Calculated properties

W-for-Mo substitution at the CSL interface of tetragonal MoSi$_2$(110) and TiN(111) (Ti-terminated), minimum-energy site, areal solute density 1/0.71 nm⁻², commensurate 4:9 surface cells, θ = 0.1°, ε(TiN) = 0.9%, 0.6% / r²SCAN (remark: an idealized interface, with no sites tried inside the TiN) / smallest W-Si spacing around the W solute 2.57 Å / smallest W-Ti spacing around the W solute 2.80 Å / smallest W-Mo spacing around the W solute 3.18 Å / W solute charge from Bader analysis -0.38 e / Hirshfeld magnetic moment of the tungsten solute 0.00 μ_B / atomic volume of the W solute (Voronoi) 14.1 Å³